{"formula": "RuB", "sg": "P-6m2", "case": "Bi substituting for Ru, 1 in 18", "xc": "optB86b-vdW", "electronic density of states near the Fermi level (within about 0.4 eV) [states/eV per atom]": 0.345}
{"formula": "monoclinic CdCl6V2", "sg": "C2/m", "case": "substitutional Cr on the vanadium site, on 1 of 6 sublattice sites", "xc": "rVV10", "remark": "not the ground state", "net spin magnetic moment per cell [μB]": 19, "largest local spin magnetic moment μ_spin [μB]": 3.627}
{"formula": "tetragonal HfMn2Nb", "sg": "P4/mmm", "xc": "MACE-MPA-0 (machine-learned potential)", "softest optical mode frequency at q = 0 (negative if unstable) [cm-1]": 100.2}
{"formula": "IrZnGa", "sg": "P-62m", "case": "(10-10) surface, 20.5 Å film", "xc": "EV93", "calculated VBM–CBM gap [eV]": 0.0}
{"formula": "orthorhombic As3Ga5InSb3", "sg": "Pmm2", "case": "neutral vacant Ga site (site 5 of 5), 24-atom supercell, referenced to the pure elements", "xc": "GAM", "formation energy [eV]": 2.9}
{"formula": "CaMgGe", "sg": "P31m", "case": "neutral Mg vacancy, 27-atom cell", "xc": "HSE06", "calculated largest E_g near the Fermi energy [eV]": 0.418, "calculated gap between the highest occupied and lowest unoccupied levels [eV]": 0.000}
{"formula": "tetragonal ordered Mg0.5Zn0.5Pd", "sg": "P4/mmm", "case": "(110) surface plane, t_film = 6.2 Å", "xc": "PET-OMAD-S (machine-learned potential)", "γ_surf [J/m^2]": 1.3}
{"formula": "orthorhombic AuCo2Sc5", "sg": "Fmmm", "case": "substitutional Li on the Au site, on 1 of 4 sublattice sites", "xc": "r²SCAN+rVV10", "substitutional energy [eV]": 2.6}